DFT results

r2SCAN+rVV10 run on hexagonal wurtzite Al₀.₇₅Sc₀.₂₅N with a cation-site Be fraction of 8.33% and an anion-site O fraction of 8.33%, stress-free, one quasi-random Al32Sc12Be4N44O4 cell finished: average QTAIM atomic charge of Al = 2.50 e, average QTAIM atomic charge of Be = 1.73 e, average QTAIM atomic charge of Sc = 1.89 e, average QTAIM atomic charge of N = -2.34 e, average QTAIM atomic charge of O = -1.68 e
r2SCAN-D4//ωB97X-D3(BJ) run on the gas-phase dissociation TiF2(NMe2)2 → TiF2(NMe2) + NMe2 (remark: not checked against measurements) finished: BDE at 0 K = 3.18 eV
r2SCAN+rVV10 run on Cu(100) with 1.0 F/nm² on the terrace, etch step *Cu + *F → CuF(g) (the Cu is an adatom, and takes F from the terrace), 1.01 nm² cell finished: zero-point-energy contribution to the activation barrier = -0.02 eV, ZPE correction to ΔE_r to the separated products = -0.03 eV
TASK on r2SCAN geometries run on arsenic-doped germanium (Fd-3m) with a substitutional dopant concentration of 8.1×10²⁰ cm⁻³ (1.85 at.%), periodic array of neutral dopants, at the undoped r2SCAN lattice, no spin-orbit coupling, conduction band edge taken at L (remark: not checked against measurements) finished: VBM shift upon doping, with host-core alignment = -0.071 eV, Bloch spectral weight of the VB edge = 99 %, As contribution to the valence band maximum = 1.5 %, doping-induced conduction band edge shift (aligned at the host cores) = -0.139 eV, fraction of spectral weight preserved at the conduction band edge = 91 %, As character of the CBM = 5.3 %
CCSD(T)//ωB97X-D3(BJ) run on bimolecular gas-phase exchange MoO₂Br₂ + SiH₂I₂ → MoO₂BrI + SiH₂BrI (remark: not checked against measurements) finished: Δ_rH(298 K) = -8.1 kJ mol⁻¹
r2SCAN+rVV10 run on orthorhombic (Pca2_1) Hf₀.₅Zr₀.₅O₂(001) ferroelectric capacitor with Mo(110) electrodes at zero bias, 8 cation planes thick, ordered alloy, bcc Mo strained to fit the film, abrupt single-domain model, polarization counted from cubic fluorite, polarized from bottom to top, with one O moved from the film's outermost layer into the electrode at the bottom interface, one per 79 Å², neutral cell (remark: not checked against measurements; the moved atom left the layer that it was put in; an unfinished lab check has two electrodes in the wrong order) finished: energy change on moving that oxygen atom into the electrode = 2.48 eV
PBE0-D3(BJ) run on gas-phase reaction BF3(OMe2) → BF3 + Me2O finished: initial-state B-O bond length for the ligand that is lost = 1.678 Å, total Wiberg-Mayer bond order to the leaving ligand = 0.49, relaxed force constant of the bond that breaks = 83 N/m, Bader charge of the leaving ligand in the reactant = 0.08 e, electronic dissociation energy to unrelaxed fragments = 145 kJ mol⁻¹
harmonic transition-state theory on optB88-vdW//rev-vdW-DF2 run on dissociation of MoO₂(NH₂)* into MoO₂* and NH₂* on Mo/N-terminated β-Mo₂N(001) (remark: the same calculation in rev-vdW-DF2 missed its lab check on barriers) finished: log10(k_1/s⁻¹), forward step, T = 200 °C = 6.6, log10(k_1/s⁻¹), forward step, T = 300 °C = 7.8, log10(k_1/s⁻¹), forward step, T = 400 °C = 8.6, log10 of the reverse rate coefficient in s⁻¹ per surface site at 300 °C, for unit coverages of the reacting species = 7.6